Calculated properties

| Formula | Space group | System | Theory | Remark | Result | measured |
|---|---|---|---|---|---|---|
| AgRbCl2 | P4/nmm, #129 | - | DFT-PBEsol | - | ΔEf -1.21 eV per atom | - |
| SnAg3F7 | Cm, #8 | at 2 gigapascals | DFT-PBEsol | doubtful | cell parameter a 7.719 Å; shortest center-to-vertex distance in the Ag coordination polyhedron 2.301 Å | - |
| ordered PbS0.5Se0.5 | I-42d, #122 | - | TASK | doubtful | reciprocal of the direction-averaged inverse hole effective mass 0.691 m_e | - |
| Bi2InS4Cl | C2/m | - | DFT-HSE06 | - | calculated E_gap 2.44 eV | - |
| VHf2CN2 | Cm, #8 | - | vdW-DF3-opt1 | - | electronic DOS in a window of about ±0.2 eV centered on the Fermi energy 0.693 states/eV per atom | - |
| Nb2Ba4O9 | P6_3/m, #176 | - | DFT-r2SCAN | - | ΔEf -3.15 eV per atom | - |
| SiN2 | Pa-3, #205 | uniaxially strained by +1% along [110] | DFT-PBEsol | - | calculated E_gap 4.99 eV | - |
| HfW2Si2C5 | P3m1, #156 | in the unit cell of W2TiSi2C5 | optB88-vdW | - | calculated E_gap 0.00 eV | - |
| Sc2O3 | R-3, #148 | - | evGW@r2SCAN | - | calculated minimum vertical band gap 7.644 eV | Sc2O3 (Ia-3): band gap = 6.0 eV (approximate) |
| AlLuY2O6 | R-3, #148 | - | optB86b-vdW | - | calculated minimum vertical band gap 4.154 eV | - |
| AuY2LiO2Te2 | P-4m2, #115 | uniaxially strained by +0.8% along [100] | OFR2 | doubtful: the cell isn't fully relaxed | atomic volume 19.3 Å³ per atom | - |
| ordered AuSn0.5Ge0.5Te2 | Fmm2, #42 | - | DFT-PBEsol | - | ΔEf 0.03 eV per atom | - |